DFT results

When InAg4 (I4/m) is calculated with PET-MAD-S 1.6 (machine-learned potential), the bulk elastic modulus is 77 GPa.
We ran DFT (PBEsol) on Zn4ZrHf (Immm) and found that its bulk elastic modulus is 120 GPa.
We ran DFT (PBEsol) on AuV4C2S (P-6m2) and found that its bulk elastic modulus is 216 GPa.
When Pt4Co2Cu2Fe (Cm) is calculated with EAM (force field), the bulk elastic modulus is 202 GPa.
When TaMo8 (I4/mmm) is calculated with DFT (PBEsol), the bulk elastic modulus is 273 GPa.
We ran hybrid DFT (HSE06) on Ag2Li4NaKI8 (Cm) and found that its bulk elastic modulus is 15 GPa.
When LuPdAu3 (Cm) is calculated with PET-OMat-S (machine-learned potential), the bulk elastic modulus is 122 GPa.
When AlW5 (C2/m) is calculated with DFT (r2SCAN), the bulk elastic modulus is 270 GPa.
When NiMn2Cr (Fm-3m) is calculated with MEAM (force field), the bulk elastic modulus is 160 GPa.
We ran DFT (PBEsol) on Ti4Al3 (P63/m) and found that its bulk elastic modulus is 119 GPa.
We ran DFT (r2SCAN) on Al2Se2Te (Immm) and found that its bulk elastic modulus is 53 GPa.
We ran DFT (r2SCAN) on ZrHf2Ba3P6 (C2/m) and found that its bulk elastic modulus is 76 GPa.
When ULa3As4 (Pm-3m) is calculated with DFT (PBEsol), the bulk elastic modulus is 75 GPa.
When Ti4C3Bi (P63/mmc) is calculated with DFT (PBEsol), the bulk elastic modulus is 172 GPa.
When InSiCN (P3m1) is calculated with MACE-MPA-0+D3(BJ) (machine-learned potential), the bulk elastic modulus is 168 GPa.
When Ba4SO3 (P-43m) is calculated with DFT (r2SCAN), the bulk elastic modulus is 45 GPa.
When Ag4Au3Mg2 (C2/m) is calculated with EAM (force field), the bulk elastic modulus is 97 GPa.
We ran MACE-MPA-0 (machine-learned potential) on Fe5Ni7 (C2/m) and found that its bulk elastic modulus is 180 GPa.
When PtRhSr2N (P4/mmm) is calculated with PET-OMAD-S (machine-learned potential), the bulk elastic modulus is 79 GPa.
When Y8Cu3Au3Zn2 (I4/mmm) is calculated with MACE-MPA-0 (machine-learned potential), the bulk elastic modulus is 71 GPa.
We ran DFT (PBEsol) on Al4CdMnO8 (F-43m) and found that its bulk elastic modulus is 191 GPa.
We ran DFT (PBEsol) on Nb2TaTiN4 (P4mm) and found that its bulk elastic modulus is 327 GPa.
We ran PET-MAD-S 1.6 (machine-learned potential) on Zr6SiSb2 (P-62m) and found that its bulk elastic modulus is 105 GPa.
When Ba2Sr2O3 (Cmm2) is calculated with MACE-MPA-0 (machine-learned potential), the bulk elastic modulus is 26 GPa.
When AlLiKCsH6 (F-43m) is calculated with hybrid DFT (HSE06), the bulk elastic modulus is 28 GPa.
We ran DFT (PBEsol) on ZnCu6Au5 (Immm) and found that its bulk elastic modulus is 165 GPa.
We ran DFT (PBEsol) on Ru4CrTi3 (P4/mmm) and found that its bulk elastic modulus is 236 GPa.
When Rb2TeBr2Cl2I2 (C2/m) is calculated with DFT (PBEsol), the bulk elastic modulus is 10 GPa.
When Ba3In2Ge4 (C2/m) is calculated with PET-OMat-S (machine-learned potential), the bulk elastic modulus is 36 GPa.
We ran HSEsol on MgBaO2 (P3121) and found that its bulk elastic modulus is 92 GPa.
When GaVO3 (Cmcm) is calculated with DFT (PBEsol) (remark: not the ground state), the bulk elastic modulus is 206 GPa.
When HfVMnSi2 (C2/m) is calculated with PET-OMat-S (machine-learned potential), the bulk elastic modulus is 165 GPa.